Formula & Case & Theory & Remark & Elastic constant C11 [GPa] & Elastic constant C12 [GPa] & Elastic constant C13 [GPa] & Elastic constant C33 [GPa] & Elastic constant C44 [GPa] \\
\hline
gallium-doped wurtzite Al$_{0.75}$Sc$_{0.25}$N (8.33% of cation sites) & (0001) film at +2% biaxial strain, one quasi-random Al32Sc12Ga4N48 cell, single domain & PBEsol & not checked against measurements & 290 & 129 & 123 & 183 & 107 \\